First-principles data

Calculations on a neutral Ni antisite on the Ta site (Ni_{Ta}) in Ta2Pd9Ni (space group P4/mmm) (48-atom host supercell, chemical potentials taken from the elemental phases) with optPBE-vdW (remark: doubtful: it includes the strain energy of another functional's geometry) yield a formation energy of 1.29 eV.
Calculations on a 2D sheet of Pb2CdO2I2 (space group C2/m) (1-layer-thick film) with rVV10 (remark: doubtful) yield a reciprocal of the direction-averaged inverse hole effective mass of 0.492 m_e.